Computed values

* cubic GaSb, +2% uniaxial strain along [111]: DFT-LDA theoretical band gap 0.00 eV [lab value: unstrained GaSb (sphalerite, F-43m): band gap = 0.72 eV (at Γ)]
* ordered Hf0.5Zr0.5 in No. 187, -4.5% biaxial strain in the (0001) plane: DFT-LDA theoretical band gap 0.00 eV